1. TiN [Fm-3m], under a constant hydrostatic pressure of 8 GPa, in tension along [111], other stresses relaxed, stress and strain counted from the hydrostatic state: DFT (r2SCAN) strain enthalpy (at 15% tensile strain) 278.2 meV/atom, strain enthalpy (at 17.5% tensile strain) 371.8 meV/atom
2. CoSi2 [Fm-3m], fluorite-type structure, under a constant hydrostatic pressure of 8 GPa, in shear on (001) along [110], other stresses relaxed, stress and strain counted from the hydrostatic state: DFT (r2SCAN) (remark: past the first instability in r2SCAN) strain enthalpy (at 14% shear strain) 72.1 meV/atom, strain enthalpy (at 15.8% shear strain) 87.8 meV/atom, strain enthalpy (at 16.6% shear strain) 95.8 meV/atom, strain enthalpy (at 17.5% shear strain) 104.2 meV/atom, strain enthalpy (at 21% shear strain) 146.2 meV/atom, strain enthalpy (at 24.5% shear strain) 200.0 meV/atom
3. Ru [P6_3/mmc], under a constant hydrostatic pressure of 4 GPa, in shear on (0001) along [1-100], other stresses relaxed, stress and strain counted from the hydrostatic state: DFT (r2SCAN) strain enthalpy (at 1.4% shear strain) 1.7 meV/atom, strain enthalpy (at 3.5% shear strain) 10.4 meV/atom, strain enthalpy (at 7% shear strain) 40.6 meV/atom, strain enthalpy (at 10.5% shear strain) 86.2 meV/atom, strain enthalpy (at 12.2% shear strain) 112.4 meV/atom, strain enthalpy (at 14% shear strain) 139.3 meV/atom
4. GaAs [F-43m], under a constant hydrostatic tension of 2 GPa, in tension along [100], other stresses relaxed, stress and strain counted from the hydrostatic state: DFT (r2SCAN) strain enthalpy (at 1% tensile strain) 0.6 meV/atom, strain enthalpy (at 2.5% tensile strain) 3.9 meV/atom, strain enthalpy (at 5% tensile strain) 15.6 meV/atom, strain enthalpy (at 7.5% tensile strain) 35.1 meV/atom, strain enthalpy (at 10% tensile strain) 62.2 meV/atom, strain enthalpy (at 12.5% tensile strain) 96.7 meV/atom